First-principles data

Crystal; System; Functional; Remark; Result
the gas-phase reaction YCp2(iPr) → YCp2 + iPr; -; a collision-limit estimate on CCSD(T)//PBE0-D3(BJ); "not checked against measurements; the program warned about an electronic state"; "log10 of the upper-bound first-order rate constant (s⁻¹) in the high-pressure limit at 200 °C -8.9; log10 of the upper-bound first-order rate constant (s⁻¹) in the high-pressure limit at 300 °C -3.8; log10 of the upper-bound first-order rate constant (s⁻¹) in the high-pressure limit at 400 °C -0.3"
gas-phase reaction Cr(iPr-fmd)3 → Cr(iPr-fmd)2 + iPr-fmd; iPr-fmd: N,N'-diisopropylformamidinato; a collision-limit estimate on r2SCAN-D4//PBE0-D3(BJ); not checked against measurements; "log10 of the upper-bound first-order rate constant (s⁻¹) in the high-pressure limit at 200 °C -10.1; log10 of the upper-bound first-order rate constant (s⁻¹) in the high-pressure limit at 300 °C -4.5; log10 of the upper-bound first-order rate constant (s⁻¹) in the high-pressure limit at 400 °C -0.5"
the gas-phase reaction BiMe2(OMe) → BiMe2 + OMe; -; a collision-limit estimate on ωB97M-V//PBE0-D3(BJ); not checked against measurements; "log10 of the upper-bound first-order rate constant (s⁻¹) in the high-pressure limit at 200 °C -8.4; log10 of the upper-bound first-order rate constant (s⁻¹) in the high-pressure limit at 300 °C -3.7; log10 of the upper-bound first-order rate constant (s⁻¹) in the high-pressure limit at 400 °C -0.4"
gas-phase reaction GaH2(NEtMe) → GaH2 + NEtMe; -; a collision-limit estimate on r2SCAN-D4//PBE0-D3(BJ); not checked against measurements; "log10 of the upper-bound first-order rate constant (s⁻¹) in the high-pressure limit at 200 °C -15.7; log10 of the upper-bound first-order rate constant (s⁻¹) in the high-pressure limit at 300 °C -9.7; log10 of the upper-bound first-order rate constant (s⁻¹) in the high-pressure limit at 400 °C -5.5"
the gas-phase reaction ZrI4 → ZrI3 + I; -; a collision-limit estimate on ωB97M(2)//PBE0-D3(BJ); not checked against measurements; "log10 of the upper-bound first-order rate constant (s⁻¹) in the high-pressure limit at 200 °C -19.0; log10 of the upper-bound first-order rate constant (s⁻¹) in the high-pressure limit at 300 °C -12.6; log10 of the upper-bound first-order rate constant (s⁻¹) in the high-pressure limit at 400 °C -8.1"
gas-phase reaction As(NMe2) → As + NMe2; -; a collision-limit estimate on ωB97M(2)//PBE0-D3(BJ); "not checked against measurements; a ground state's spin is unsure"; "log10 of the upper-bound first-order rate constant (s⁻¹) in the high-pressure limit at 200 °C -7.2; log10 of the upper-bound first-order rate constant (s⁻¹) in the high-pressure limit at 300 °C -3.0; log10 of the upper-bound first-order rate constant (s⁻¹) in the high-pressure limit at 400 °C -0.1"
gas-phase reaction BiCl2(OiPr) → BiCl2 + OiPr; -; a collision-limit estimate on r2SCAN-D4//PBE0-D3(BJ); not checked against measurements; "log10 of the upper-bound first-order rate constant (s⁻¹) in the high-pressure limit at 200 °C -7.9; log10 of the upper-bound first-order rate constant (s⁻¹) in the high-pressure limit at 300 °C -3.1; log10 of the upper-bound first-order rate constant (s⁻¹) in the high-pressure limit at 400 °C 0.3"
gas-phase reaction HfBr → Hf + Br; -; a collision-limit estimate on ωB97M(2)//PBE0-D3(BJ); "not checked against measurements; spin-orbit coupling is treated only roughly"; "log10 of the upper-bound first-order rate constant (s⁻¹) in the high-pressure limit at 200 °C -29.7; log10 of the upper-bound first-order rate constant (s⁻¹) in the high-pressure limit at 300 °C -22.0; log10 of the upper-bound first-order rate constant (s⁻¹) in the high-pressure limit at 400 °C -16.6"
gas-phase reaction Fe(CO)4(NMe3) → Fe(CO)4 + NMe3; -; a collision-limit estimate on ωB97M-V//PBE0-D3(BJ); "not checked against measurements; unsure, as CCSD(T) disagrees; a ground state's spin is unsure"; "log10 of the upper-bound first-order rate constant (s⁻¹) in the high-pressure limit at 200 °C 9.5; log10 of the upper-bound first-order rate constant (s⁻¹) in the high-pressure limit at 300 °C 11.4; log10 of the upper-bound first-order rate constant (s⁻¹) in the high-pressure limit at 400 °C 12.8"
gas-phase reaction InCl2(dmp) → InCl2 + dmp; dmp: 3-dimethylaminopropyl; a collision-limit estimate on CCSD(T)//PBE0-D3(BJ); not checked against measurements; "log10 of the upper-bound first-order rate constant (s⁻¹) in the high-pressure limit at 200 °C -18.2; log10 of the upper-bound first-order rate constant (s⁻¹) in the high-pressure limit at 300 °C -11.3; log10 of the upper-bound first-order rate constant (s⁻¹) in the high-pressure limit at 400 °C -6.5"
gas-phase reaction ZnMe2(NH2Me) → ZnMe2 + MeNH2; -; a collision-limit estimate on ωB97M-V//PBE0-D3(BJ); "not checked against measurements; at the collision or kT/h limit"; log10 of the upper-bound first-order rate constant (s⁻¹) in the high-pressure limit at 200 °C 13.0
gas-phase reaction MoMe5 → MoMe4 + Me; -; a collision-limit estimate on r2SCAN-D4//PBE0-D3(BJ); not checked against measurements; "log10 of the upper-bound first-order rate constant (s⁻¹) in the high-pressure limit at 200 °C 5.0; log10 of the upper-bound first-order rate constant (s⁻¹) in the high-pressure limit at 300 °C 7.3; log10 of the upper-bound first-order rate constant (s⁻¹) in the high-pressure limit at 400 °C 8.9"
the gas-phase reaction GaH2(NMe2) → GaH2 + NMe2; -; a collision-limit estimate on ωB97M-V//PBE0-D3(BJ); not checked against measurements; "log10 of the upper-bound first-order rate constant (s⁻¹) in the high-pressure limit at 200 °C -17.7; log10 of the upper-bound first-order rate constant (s⁻¹) in the high-pressure limit at 300 °C -11.4; log10 of the upper-bound first-order rate constant (s⁻¹) in the high-pressure limit at 400 °C -6.9"
gas-phase reaction [GaMe2(NEtMe)]2 → 2 GaMe2(NEtMe); -; a collision-limit estimate on ωB97M(2)//PBE0-D3(BJ); not checked against measurements; "log10 of the upper-bound first-order rate constant (s⁻¹) in the high-pressure limit at 200 °C 0.6; log10 of the upper-bound first-order rate constant (s⁻¹) in the high-pressure limit at 300 °C 4.1; log10 of the upper-bound first-order rate constant (s⁻¹) in the high-pressure limit at 400 °C 6.5"
gas-phase reaction ScCp2I → ScCp2 + I; -; a collision-limit estimate on ωB97M-V//PBE0-D3(BJ); "not checked against measurements; unsure, as CCSD(T) disagrees"; "log10 of the upper-bound first-order rate constant (s⁻¹) in the high-pressure limit at 200 °C -20.3; log10 of the upper-bound first-order rate constant (s⁻¹) in the high-pressure limit at 300 °C -13.9; log10 of the upper-bound first-order rate constant (s⁻¹) in the high-pressure limit at 400 °C -9.4"
gas-phase reaction GeCl3(OiPr) → GeCl2(OiPr) + Cl; -; a collision-limit estimate on CCSD(T)//PBE0-D3(BJ); not checked against measurements; "log10 of the upper-bound first-order rate constant (s⁻¹) in the high-pressure limit at 200 °C -24.5; log10 of the upper-bound first-order rate constant (s⁻¹) in the high-pressure limit at 300 °C -17.2; log10 of the upper-bound first-order rate constant (s⁻¹) in the high-pressure limit at 400 °C -12.1"